Computed values

## orthorhombic WNbCN in Pmm2
MACE-MPA-0 (machine-learned potential) results
formation energy: -0.41 eV/atom

## Ba4HfZr3O12 in Im-3m
LDA results
remark: doubtful
hole mass (harmonic mean over directions): 1.146 m_e

## trigonal AlIn2Sb3 in P3m1, +2% uniaxial strain along [11-20], other dimensions held
PBE0 results
calculated band gap: 1.56 eV

## hexagonal ordered RuNiGe0.5Si0.5 in P-6m2
GGA-PBE results
formation energy: -0.27 eV/atom

## Ta2CSi in Pmmn, at 3 GPa
r2SCAN+SOC results
density of states within about 0.2 eV of the Fermi level: 0.449 states/eV per atom

## rhombohedral Al10TiNb in R-3
r²SCAN results
volume: 16.0 Å³/atom

## tetragonal CoFeMn in I4mm, +2% uniaxial strain along [100]
LAK results
magnetic moment: 2.52 μB/atom

## orthorhombic dinickel silicide, -0.5% uniaxial strain along [001]
PET-OMAD-S (machine-learned potential) results
energy relative to the unstrained cell: 0.222 meV/atom
uniaxial stress, positive in tension: -1.340 GPa